DFT results

Q: What does r²SCAN on HSE06 geometries give for B(Al)–Li(Al) in AlN (charge -1, spin 1/2, about C1 symmetry, nucleus: Al with 4 N at 1.86 to 1.96 Å, 1.96 Å from the atom with the most spin) (remark: the isotropic part lacks core polarization)?
A: The isotropic ²⁷Al hyperfine coupling a is -24.2 MHz and the axial ²⁷Al hyperfine coupling b (A∥ = a + 2b) is 0.84 MHz.

Q: What does HSE06 give for interstitial Ni in alpha-Al2O3 (R-3c) (charge -1, spin 1/2, about C1 symmetry, nucleus: Al with 5 O at 1.83 to 2.07 Å and 1 Ni at 2.28 Å, 2.28 Å from the atom with the most spin) (remark: this charge is never the stable one; the isotropic part lacks core polarization)?
A: The isotropic ²⁷Al hyperfine coupling a is 456 MHz and the axial ²⁷Al hyperfine coupling b (A∥ = a + 2b) is 12.9 MHz.